r²SCAN predicts that Nb3V2Te4 (C2/m) (no spin) has a calculated density of 7.25 g cm⁻³, a cohesive energy of 4.60 eV atom⁻¹ and an electronic density of states at the Fermi level N(EF) of 0.471 per eV per atom.
G0W0@HSE06 with spin-orbit coupling predicts that NaSrAuHgAs2 (P21/m) has a G0W0 class margin of 0.35 eV.
HSE gives Rh₇Mn₉Li₇O₃₂ (R3m) a calculated min. direct gap of 2.38 eV, a calculated density of 5.24 g cm⁻³ and a formation energy ΔEcp relative to the most competing phases of 4 meV atom⁻¹.
r2SCAN+rVV10 gives SnMg₄O₅ (P2₁/c) a calculated min. direct gap of 2.21 eV.
r2SCAN+rVV10 predicts that Mo₂WMgSe₆ (Imm2) (remark: the magnetic order is undecided) has a magnetic moment per atom of 0.10 μB/atom.
PBE0 predicts that AgLi₂F₆ (P4₂/mnm) has a maximum local magnetic moment of 0.41 μB, a saturation magnetic polarisation Js of 0.00 T and an energetic preference for ferromagnetism over the lowest-lying alternative ordering of -7 meV per magnetic atom.
r²SCAN predicts that PtCo₂Mn (Fm3̄m) has a volume per atom of 13.0 Å3/atom.
r2SCAN+rVV10 predicts that HfCoS₃ (C2/m) has a maximum local magnetic moment of 2.25 μB, a saturation magnetic polarisation Js of 0.00 T and an energetic preference for ferromagnetism over the lowest-lying alternative ordering of -63 meV per magnetic atom.
r²SCAN predicts that PdMn₃ (P4̄m2) has an E(lowest collinear) − E(noncollinear) of 10.0 meV per magnetic atom, an energy gain of noncollinear order at fixed geometry of 14.4 meV per magnetic atom, an energy gain of noncoplanar order over the lowest coplanar or collinear state of 0.0 meV per magnetic atom, an energy lowering from the trial's own spin structure to the most stable one found, whether collinear or non-collinear of 31.2 meV per magnetic atom, a spin-spin angle θij of the nearest noncollinear pair of 135 deg and a m_net per magnetic atom (spins free to rotate) of 0.00 μB.
r²SCAN gives Sr₂ZnO₆Se (Pc) a volume per atom of 15.4 Å3/atom.
r2SCAN+U predicts that CrMnO₃ (Cc) has a calculated density of 5.16 g cm⁻³.
r2SCAN+rVV10 predicts that the (120) surface of As4Te4 (P21/c) has a surface energy of 0.21 J/m2.